Calculated properties

Compound  Space group  System  Method  Remark  Density of states within about 0.2 eV of the Fermi energy [states/eV per atom]
CdSnSbBi  R3m  (11-20) surface, 9.4 Å film  PBE+D3(BJ)  doubtful  0.140
Au (gold)  -  thin film exposing the (111) face, ~7 Å thick, outermost Au replaced by Pd  MS2  doubtful  1.277